Calculated properties

When the reaction AlH(CH3)2* → Al(CH3)2* + H* on Al/Rh-terminated RhAl(110) precovered with 7.9 CH3 per nm² (1.01 nm² cell) is calculated with r2SCAN+rVV10//rev-vdW-DF2 (remark: the same calculation in rev-vdW-DF2 missed its lab check on clean surfaces' barriers; the surface itself rearranges; the layer rearranges into a higher form than its reference, and a lower one may exist; it binds differently on the clean surface; the clean surface's value is doubtful), the TS energy shift, covered minus clean surface, gas-referenced is 2.09 eV. When vacancy-mediated migration of In in NbB₂ (space group P6/mmm, hexagonal) (Nb-site substitutional–vacancy pair, vacancy also on the Nb site) is calculated with PBEsol on r2SCAN geometries (remark: not checked against measurements), the binding energy of the solute–vacancy pair (positive values mean binding) is 0.18 eV. When the etch step (*N)2(*NH)SiH + HF(g) → (*N)(*NH)SiHF + *NH (HF breaking the Si-N back bond (to *N)) on β-Si₃N₄(0001) with 6.0 Si-H and 6.0 NH per 100 Å² (periodic slab with a lateral area of 1.50 nm²) is calculated with r2SCAN+rVV10 (remark: this method missed its lab check on barriers), the barrier height ΔE‡ above the adsorbed pre-reaction complex is 0.94 eV, the barrier height relative to the separated reactants is 0.42 eV and the reverse barrier height is 0.51 eV. We ran r²SCAN on an O atom (bonded to 2 Ga and 1 Zn; 3.80 Å from the defect) at an O vacancy (charge +2; the missing O was bonded to 2 Ga and 1 Zn; nearest metals Ga at 1.9 Å, Zn at 2.3 Å, Ga at 2.6 Å, Zn at 3.2 Å and Zn at 3.2 Å) in amorphous multicomponent oxide with In, Ga and Zn cations in a mole ratio of 1:2:1 (remark: not checked against measurements; a learned potential made the glass; without the cell's charged background, about 0.2 eV higher per unit of positive charge; with the core hole its sign may differ) and found that its initial-state O 1s core-level shift (CLS) from the mean O binding energy in the defect-free film is 0.14 eV and its initial-state ΔBE(O 1s) vs. the same atom without the defect is 0.02 eV. We ran LAK ΔSCF on r2SCAN geometries on an O atom (neighbours Ga at 1.89 Å (which has 4 O), Zn at 2.08 Å (4 O), In at 2.15 Å (5 O), In at 2.18 Å (6 O); 2.64 Å from the defect) at an O vacancy holding one H (charge +1; as H on metal; the missing O was bonded to 2 In and 2 Zn; nearest metals Zn at 1.7 Å, Zn at 1.8 Å, In at 2.5 Å, In at 2.7 Å and Zn at 3.6 Å) in amorphous In-Ga-Zn oxide (In:Ga:Zn = 3:1:1) (remark: not checked against measurements; a learned potential made the glass; without the cell's charged background, about 0.2 eV higher per unit of positive charge) and found that its O 1s core-level binding energy shift relative to the O average in the defect-free film is 0.68 eV. When a surface Hf atom (bonded to 5 O and F, and to O of the adsorbate; 3.3 Å below the adsorbate-free surface's top heavy atom) beside intact adsorbed acetylacetone (enol) on amorphous HfO₂ with 6.7 F atoms/nm² (0.84 nm⁻² coverage) is calculated with HSE06 ΔSCF on r2SCAN+rVV10 geometries (remark: its lab check passed, but had no case like this; one small patch, and a learned potential made the glass; the surface is metastable, as it has a lower form; less sure for a transition metal in a compound), the E_B(Hf 4f7/2) − E_B(substrate Hf 4f7/2) is 0.71 eV. When the band of the Ga-O stretch of OH bonded to Ga (4 modes per cell) at the reacting site after the step O-H* + MoO2Cl2 → O-MoO2Cl* + HCl on GaAs(110) surface with each top-layer Ga capped by one OH and each top-layer As by one H (lateral cell size 1.4 nm²) is calculated with GGA-PBEsol (remark: not checked against measurements; the product may have lower forms; rough, from few k-points), the sum of the two in-plane components of the infrared intensity per cell is 230 km/mol. We ran PBE0-D3(BJ)//ωB97X-D3(BJ) on the homogeneous gas reaction GeH₄ + SiF₂ → GeH₃SiHF₂ (bond insertion) and found that its enthalpy of reaction at 298 K is -147.6 kJ/mol. We ran rev-vdW-DF2 on the reaction MoCp(CO)2(NO)* + O* → Mo(cyclo[CCHCHCHCH])(CO)2(NO)* + OH* on Mo(110) precovered with 4.6 O per nm² (simulation cell of 1.75 nm² in the surface plane) (remark: the barrier may be too high, as the path starts above the reactants' lowest state) and found that its C-H separation at the saddle point for the dissociating bond is 1.42 Å, its H-O bond length in the transition state (forming bond) is 1.18 Å, its imaginary frequency of the transition state (magnitude, rigid slab) is 1079 cm⁻¹, its net adsorbate charge at the transition state from Bader analysis is -3.10 e and its ΔZPE‡ (forward) is -0.15 eV. When Sc on Hf's site next to interstitial H in HfZrO4 (space group Pc) (polar orthorhombic phase, Hf and Zr in alternate (001) planes, charge -2, atom: Hf with 1 H at 2.00 Å and 7 O at 2.07 to 2.43 Å, 2.0 Å from the defect) is calculated with PBEsol ΔSCF on r2SCAN geometries (remark: such values missed their lab check, which had only other elements; the frozen core may make Hf's shifts 10 to 20% too large), the Hf 4f core-level binding energy shift from the defect-free crystal is -0.43 eV. When the gas-phase proton-transfer reaction SiF(CH₃)₃ + HF → SiF₂(CH₃)₂ + CH₄ is calculated with transition-state theory with Eckart tunneling on PBE0-D3(BJ)//ωB97X-D3(BJ) (remark: the same calculation in ωB97M-V missed its lab check on rates), the log10 k at 100 °C (high-pressure limit, k in cm³ molecule⁻¹ s⁻¹) is -29.8, the log10 k at 200 °C (high-pressure limit, k in cm³ molecule⁻¹ s⁻¹) is -26.3, the log10 k at 300 °C (high-pressure limit, k in cm³ molecule⁻¹ s⁻¹) is -24.1 and the log10 k at 400 °C (high-pressure limit, k in cm³ molecule⁻¹ s⁻¹) is -22.4. When a wurtzite ZnO (101̄0) slab model (space group P63mc, 6 cation layers, no substrate) (2×1 surface cell, unpassivated surfaces, 1 Ga_Zn and 1 N_O co-doping per 34 Å² supercell, dopants in the next-to-outermost cation layer) is calculated with r2SCAN on r2SCAN+rVV10 geometries (remark: the same calculation in r2SCAN+rVV10 missed its lab check), the Ga segregation energy relative to the film center, negative when favorable is -0.100 eV per Ga. When Cuᵢ migration in Mo₃Si (space group Pm3̄n, cubic) is calculated with optB86b-vdW on r2SCAN geometries (remark: not checked against measurements), the 3D migration barrier is 0.25 eV and the dissolution energy of Cu at the rate-limiting saddle point (reference: bulk copper) is 6.05 eV. We ran r²SCAN on P segregated to the coincidence interface between Cu(111) and Al-terminated wurtzite AlN(0001) (A = 0.72 nm² per solute, coincidence lattice of 13:9 surface meshes, azimuthal rotation 13.9°, AlN strained by -2.2% and -2.2%) (remark: not checked against measurements; an idealized interface, with no sites tried inside the AlN; the conductor would break within itself first) and found that its free-surface segregation energy of a substitutional solute in copper, segregated to the Cu fracture surface (negative if bound) is -1.00 eV. We ran r2SCAN on r2SCAN+rVV10 geometries on a C atom (bonded to 3 H and N; one of 6 alike) of intact adsorbed SiH(NMe2)3 on bare Ge(100), with buckled dimers (p(2×2)) (coverage 0.78 per nm²) and found that its ground-state Bader charge of C is 0.51 e, its final-state Bader charge of C, including the core-hole charge is -0.73 e, its change in adsorbate Bader electron population from the ground state to the core-hole state (overestimates electron transfer) is 0.20 and its initial-state ΔBE(C 1s) range across like atoms (max − min) is 0.28 eV. When the reaction Si-CH3 + H2S → Si-SH + CH4 of one molecule with one Si-CH3 bond in carbon-doped oxide (SiCOH) with one CH3 for every three Si (amorphous Si₃₀C₁₀O₅₅H₃₀ model) (one site picked for a low-lying product, d(Si–C) = 1.84 Å, attacked Si bound to 3 O + 1 C, leaving C to 3 H + 1 Si, ∠Si–C–X = 110°, 111°, 112°) is calculated with r2SCAN+rVV10 (remark: this method missed its lab check on reaction energies; the glass is a bond-switching model), the ΔG_rxn (25 °C, gas-phase byproduct, each gas at 1 bar) is -0.57 eV, the ΔG_rxn (400 °C, gas-phase byproduct, each gas at 1 bar) is -0.51 eV and the ΔG_rxn (900 °C, gas-phase byproduct, each gas at 1 bar) is -0.42 eV.